Calculations on Cu3ZnGe (space group R-3m, rhombohedral) with r²SCAN yield an imaginary dielectric function ε_2 (interband only) at 3 eV of 10 and an imaginary dielectric function ε_2 (interband only) at 5 eV of 6.9. Calculations on ScCu3Al2 (space group P63/mmc) with r²SCAN yield an imaginary dielectric function ε_2 (interband only) at 0.5 eV of 17, an imaginary dielectric function ε_2 (interband only) at 0.75 eV of 46, an imaginary dielectric function ε_2 (interband only) at 1 eV of 42, an imaginary dielectric function ε_2 (interband only) at 1.25 eV of 35, an imaginary dielectric function ε_2 (interband only) at 1.5 eV of 33 and an imaginary dielectric function ε_2 (interband only) at 2 eV of 21. With r²SCAN, we obtain for Pd5InBi2 (space group I4/mmm) an imaginary dielectric function ε_2 (interband only) at 3 eV of 11 and an imaginary dielectric function ε_2 (interband only) at 5 eV of 7.6. Calculations on LaRuRhGa2 (space group I-4m2, tetragonal) with r²SCAN yield an imaginary dielectric function ε_2 (interband only) at 0.5 eV of 55, an imaginary dielectric function ε_2 (interband only) at 0.75 eV of 50, an imaginary dielectric function ε_2 (interband only) at 1 eV of 34, an imaginary dielectric function ε_2 (interband only) at 1.25 eV of 35, an imaginary dielectric function ε_2 (interband only) at 1.5 eV of 30 and an imaginary dielectric function ε_2 (interband only) at 2 eV of 23. With r²SCAN, we obtain for Nb10Ga6N (space group P-31m, trigonal) an imaginary dielectric function ε_2 (interband only) at 3 eV of 16 and an imaginary dielectric function ε_2 (interband only) at 5 eV of 10. Calculations on niobium digermanide (space group Fddd, orthorhombic) with r²SCAN yield an imaginary dielectric function ε_2 (interband only) at 0.5 eV of 35, an imaginary dielectric function ε_2 (interband only) at 0.75 eV of 18, an imaginary dielectric function ε_2 (interband only) at 1 eV of 21, an imaginary dielectric function ε_2 (interband only) at 1.25 eV of 22, an imaginary dielectric function ε_2 (interband only) at 1.5 eV of 31 and an imaginary dielectric function ε_2 (interband only) at 2 eV of 29. With r²SCAN, we obtain for Ba2Pt6InGe (space group C2/m) an imaginary dielectric function ε_2 (interband only) at 0.5 eV of 51, an imaginary dielectric function ε_2 (interband only) at 0.75 eV of 31, an imaginary dielectric function ε_2 (interband only) at 1 eV of 22, an imaginary dielectric function ε_2 (interband only) at 1.25 eV of 22, an imaginary dielectric function ε_2 (interband only) at 1.5 eV of 20 and an imaginary dielectric function ε_2 (interband only) at 2 eV of 20. Calculations on La3Ni3In8 (space group C2/m, monoclinic) with r²SCAN yield an imaginary dielectric function ε_2 (interband only) at 3 eV of 16 and an imaginary dielectric function ε_2 (interband only) at 5 eV of 7.7. Calculations on CaRu2Sb2 (space group I4/mmm) with r²SCAN yield an imaginary dielectric function ε_2 (interband only) at 0.5 eV of 13, an imaginary dielectric function ε_2 (interband only) at 0.75 eV of 15, an imaginary dielectric function ε_2 (interband only) at 1 eV of 13, an imaginary dielectric function ε_2 (interband only) at 1.25 eV of 16, an imaginary dielectric function ε_2 (interband only) at 1.5 eV of 19 and an imaginary dielectric function ε_2 (interband only) at 2 eV of 17. Calculations on zeta-Ti4N3 with r²SCAN yield an imaginary dielectric function ε_2 (interband only) at 0.5 eV of 51, an imaginary dielectric function ε_2 (interband only) at 0.75 eV of 68, an imaginary dielectric function ε_2 (interband only) at 1 eV of 44, an imaginary dielectric function ε_2 (interband only) at 1.25 eV of 36, an imaginary dielectric function ε_2 (interband only) at 1.5 eV of 34 and an imaginary dielectric function ε_2 (interband only) at 2 eV of 15. With r²SCAN+rVV10, we obtain for Sr3Au2Bi2 (space group C2/m) an imaginary dielectric function ε_2 (interband only) at 0.5 eV of 12, an imaginary dielectric function ε_2 (interband only) at 0.75 eV of 6.6, an imaginary dielectric function ε_2 (interband only) at 1 eV of 7.3, an imaginary dielectric function ε_2 (interband only) at 1.25 eV of 11, an imaginary dielectric function ε_2 (interband only) at 1.5 eV of 11 and an imaginary dielectric function ε_2 (interband only) at 2 eV of 8.5. Calculations on Zr8Ta (space group I4/mmm, tetragonal) with r²SCAN yield an imaginary dielectric function ε_2 (interband only) at 3 eV of 16 and an imaginary dielectric function ε_2 (interband only) at 5 eV of 8.0.